Simulation summary

Task: estimate the r²SCAN+U result for Rb2GaPu3O12 in C2/m.
Answer: net magnetic moment 0.17 μB/atom

Q: What does r²SCAN+U give for Ba3Cr2O8 in Cc?
A: The effective density of valence states at 300 K is 2.5e+20 per cm³, the distance to the next valence band of its spin is 0.00 eV and the distance to the valence top of the other spin is 2.42 eV.